DFT results

At the PBEsol ΔSCF on r²SCAN+rVV10 geometries level, a surface Ti atom (bonded to 5 O, and to Cl of the adsorbate; 0.8 Å below the adsorbate-free surface's top heavy atom; one of 2 alike) beside reacted SiHCl3 (split into Cl2HSi (on O and Ti) and Cl (on Ti)) on clean anatase TiO2(101) (adsorbed at an areal density of 0.86/nm²) (remark: its lab check passed, but had no case like this; other products may be lower; less sure for a transition metal in a compound) shows a core-level Ti 2p3/2 binding-energy shift (relative to the substrate's own line) of -0.15 eV.